DFT (r2SCAN) predicts that Ru₂NiZrB (No. 123) has an electric field gradient V_zz at B of 0.17 ×10²¹ V/m², an electric field gradient asymmetry η at the boron nucleus of 0.00, an abs(C_Q) for B of 0.162 MHz and a highest-frequency B NQR line of 0.081 MHz.